Calculated properties

compound & system & method & remark & minimum principal component of the elastic dipole tensor for q = 0 (positive = expansive) [eV] & intermediate principal elastic dipole component, charge 0 (sign convention: positive = expansive) [eV] & P1 in the 0 charge state (elastic dipole principal values ordered P1 ≥ P2 ≥ P3, positive for dilatation of the crystal) [eV] \\
\hline
4H-silicon carbide & fluorine-on-carbon substitution neighboring a silicon vacancy, in its lowest form at each charge & DD-r2SCAN & not checked against measurements & 0.8 & 6.0 & 8.6 \\